Calculated properties

Task: estimate the CHGNet 0.3.0 (machine-learned potential) result for monoclinic TaLaBa₂O₆ [C2/m, monoclinic] (+1% uniaxial strain along [100]).
Answer: E(ε) − E(0) 0.546 meV/atom and uniaxial normal stress (compression negative) 1.064 GPa

Task: estimate the SevenNet-l3i5 (machine-learned potential) result for orthorhombic CdErCsTe₃ [Cmcm, orthorhombic] (-0.75% uniaxial strain along [001]).
Answer: E(ε) − E(0) 0.256 meV/atom and uniaxial normal stress (compression negative) -0.280 GPa

Task: estimate the SOGGA result for rhombohedral ordered Hg₀.₄Cd₀.₆Te [R3m, rhombohedral] (+2% biaxial strain in the (11-20) plane).
Answer: E(ε) − E(0) 5.258 meV/atom and avg. in-plane stress (+ = tension) 1.317 GPa

Task: estimate the DFT-r2SCAN result for monoclinic AlGa₂In₄As₇ [C2, monoclinic] (+1.6% biaxial strain in the (001) plane, other dimensions held).
Answer: E(ε) − E(0) 5.930 meV/atom and avg. in-plane stress (+ = tension) 2.259 GPa